Computed values

orthorhombic CsRbBi3 (space group Fmmm, #69)
functional: PBEsol
energy of formation: -0.29 eV/atom

tetragonal Mn2Co5Pt (space group P4mm, #99)
functional: MS-PBEl
remark: doubtful: it includes the strain energy of another functional's geometry
energy of formation: -0.13 eV/atom

Ni9GaGe2 (space group I4/mmm), I4/mmm order with 56% unlike pairs
functional: SevenNet-l3i5 (machine-learned potential)
energy of formation: -0.29 eV/atom

rhombohedral TaNb5N6 (space group R3, #146)
functional: LAK
remark: doubtful: it includes the strain energy of another functional's geometry
energy of formation: -0.88 eV/atom